N substituting for S in Ta14AuS2 (R-3) (1 in 4) was studied in r²SCAN, where its N(E) within ~0.4 eV of E_F equals 0.653 states/eV per atom. Within SCAN+rVV10, substitutional aluminum on the silicon site (next to 6 Ni and 2 Si) in Ni4GeSi3 (Cmc2_1) (8.33% Al substitution) is found to have a N(E) within ~0.4 eV of E_F of 0.264 states/eV per atom. Within PBEsol, a neutral titanium antisite on the hafnium site (site 1 of 4) in Hf7TiC8 (C2/m) (32-atom supercell) is found to have a N(E) within ~0.4 eV of E_F of 0.154 states/eV per atom. Within LDA+SOC, substitutional nitrogen on the carbon site (site 2 of 2) in Si4C3Ge (Pmm2) (16.7% N substitution) is found to have a N(E) within ~0.4 eV of E_F of 0.150 states/eV per atom. Substitutional yttrium on the titanium site in Ti2AlC MAX phase (P6_3/mmc) (1/16 substitution) was studied in LDA, where its N(E) within ~0.4 eV of E_F equals 0.482 states/eV per atom. Within HSE06, a neutral vacancy on the tellurium sublattice in Pd7Te (Fm-3m) (32-atom supercell) is found to have a N(E) within ~0.4 eV of E_F of 1.010 states/eV per atom. Within HSE06, a neutral vacancy on the platinum sublattice in Mg3Y3Pt2Cu (P31m) (27-atom supercell) is found to have a N(E) within ~0.4 eV of E_F of 0.584 states/eV per atom. Within r²SCAN, TaW5Mo6 (Immm) is found to have a N(E) within ~0.4 eV of E_F of 0.454 states/eV per atom. UNi4In (F-43m) was studied in HSEsol, where its N(E) within ~0.4 eV of E_F equals 0.587 states/eV per atom. A neutral vacancy on the carbon sublattice in Si11C (P-4m2) (48-atom supercell) was studied in vdW-DF3-opt2, where its N(E) within ~0.4 eV of E_F equals 0.091 states/eV per atom. Within HSE06, a neutral vacancy on the zinc sublattice (site 2 of 4) in Mg4LaZn8 (C2/m) (26-atom supercell) is found to have a N(E) within ~0.4 eV of E_F of 0.284 states/eV per atom. Within SG4, Li substituting for Rh in Ti2Rh (I4/mmm) (1 in 9) is found to have a N(E) within ~0.4 eV of E_F of 0.668 states/eV per atom. A neutral Sc vacancy (14-fold site) in Y2Sc2O (P4/mmm) (30-atom cell) was studied in TM, where its N(E) within ~0.4 eV of E_F equals 1.218 states/eV per atom. Within v2-sregTM, TaNbMo2C3 (R3m) is found to have a N(E) within ~0.4 eV of E_F of 0.510 states/eV per atom. La5CuBi3 (P6_3/mcm) was studied in GAM, where its N(E) within ~0.4 eV of E_F equals 1.412 states/eV per atom. Within PBEsol, K3WS4 (I-43m) is found to have a N(E) within ~0.4 eV of E_F of 0.528 states/eV per atom.